When AlIr4Sr2Ge3 in P-4m2 is calculated with DFT-r2SCAN, the field gradient Vzz (Sr) is 1.44 ×10²¹ V/m², the field gradient's asymmetry (Sr) is 0.21, the quadrupole coupling size (Sr) is 10.6 MHz, the highest NQR line (Sr) is 1.76 MHz, the field gradient Vzz (Al) is -0.68 ×10²¹ V/m² and the field gradient's asymmetry (Al) is 0.00.
We ran DFT-r2SCAN on ZrNb2W in P4/mmm and found that its field gradient Vzz (Zr) is -2.48 ×10²¹ V/m², its field gradient's asymmetry (Zr) is 0.00, its quadrupole coupling size (Zr) is 10.6 MHz, its highest NQR line (Zr) is 3.17 MHz, its field gradient Vzz (Nb) is 2.39 ×10²¹ V/m² and its field gradient's asymmetry (Nb) is 0.00.
We ran DFT-r2SCAN on Pd3PtIn in P-1 and found that its field gradient Vzz (In) is -1.07 ×10²¹ V/m², its field gradient's asymmetry (In) is 0.08, its quadrupole coupling size (In) is 19.9 MHz and its highest NQR line (In) is 3.32 MHz.
When Cu2SrSb2O4Se2 in I4/mmm is calculated with r2SCAN+rVV10, the field gradient Vzz (O) is -10.8 ×10²¹ V/m², the field gradient's asymmetry (O) is 0.98, the quadrupole coupling size (O) is 6.70 MHz, the highest NQR line (O) is 1.78 MHz, the field gradient Vzz (Se) is -11.6 ×10²¹ V/m² and the field gradient's asymmetry (Se) is 0.00.
We ran r2SCAN+rVV10 on PbInI3 in R-3 and found that its field gradient Vzz (Pb) is -0.48 ×10²¹ V/m², its field gradient's asymmetry (Pb) is 0.00, its field gradient Vzz (In) is -0.51 ×10²¹ V/m², its field gradient's asymmetry (In) is 0.00, its quadrupole coupling size (In) is 9.54 MHz and its highest NQR line (In) is 1.59 MHz.
We ran DFT-r2SCAN on Zn2EuP2 in P-3m1 and found that its field gradient Vzz (Eu) is -0.95 ×10²¹ V/m², its field gradient's asymmetry (Eu) is 0.00, its quadrupole coupling size (Eu) is 20.7 MHz, its highest NQR line (Eu) is 6.21 MHz, its field gradient Vzz (Zn) is 1.02 ×10²¹ V/m² and its field gradient's asymmetry (Zn) is 0.00.
We ran r2SCAN+rVV10 on C14H12Br2N2Pb in C2/c and found that its field gradient Vzz (Br) is -11.0 ×10²¹ V/m², its field gradient's asymmetry (Br) is 0.62, its quadrupole coupling size (Br) is 82.3 MHz and its highest NQR line (Br) is 43.7 MHz.
When AlAu3Sc4 in R-3m is calculated with DFT-r2SCAN, the field gradient Vzz (Al) is -0.87 ×10²¹ V/m², the field gradient's asymmetry (Al) is 0.00, the quadrupole coupling size (Al) is 3.09 MHz and the highest NQR line (Al) is 0.927 MHz.
We ran DFT-r2SCAN on Ga3AgPt4Sr2 in P-4m2 and found that its field gradient Vzz (Sr) is 3.25 ×10²¹ V/m², its field gradient's asymmetry (Sr) is 0.40, its quadrupole coupling size (Sr) is 23.9 MHz, its highest NQR line (Sr) is 3.94 MHz, its field gradient Vzz (Ag) is 1.07 ×10²¹ V/m² and its field gradient's asymmetry (Ag) is 0.00.
When BaAg3Si2 in C2/m is calculated with DFT-r2SCAN, the field gradient Vzz (Ba) is -4.21 ×10²¹ V/m², the field gradient's asymmetry (Ba) is 0.52, the quadrupole coupling size (Ba) is 24.0 MHz and the highest NQR line (Ba) is 12.5 MHz.
We ran r2SCAN+rVV10 on TaBaP in P4/nmm and found that its field gradient Vzz (Ba) is -11.5 ×10²¹ V/m², its field gradient's asymmetry (Ba) is 0.00, its quadrupole coupling size (Ba) is 65.8 MHz, its highest NQR line (Ba) is 32.9 MHz, its field gradient Vzz (Ta) is 13.0 ×10²¹ V/m² and its field gradient's asymmetry (Ta) is 0.00.
We ran DFT-r2SCAN on NbZrMg2N4 in P2/m and found that its field gradient Vzz (Zr) is 0.48 ×10²¹ V/m², its field gradient's asymmetry (Zr) is 0.90, its quadrupole coupling size (Zr) is 2.03 MHz, its highest NQR line (Zr) is 0.546 MHz, its field gradient Vzz (Nb) is 2.62 ×10²¹ V/m² and its field gradient's asymmetry (Nb) is 0.55.